Computed values

Formula & Case & Method & Remark & (-1/-2) charge transition level above the a-ZrO$_{2}$ VBM [eV] \\
\hline
V_O–2H complex near the interface of a-ZrO$_{2}$ on a-Al$_{2}$O$_{3}$ & at a depth of 0.1 Å in amorphous Al$_{2}$O$_{3}$ from interface 1 & TASK & one site in one model; one charge is only metastable; the glass itself may hold the carrier; the same calculation in HSE06 missed its lab check & 4.88 \\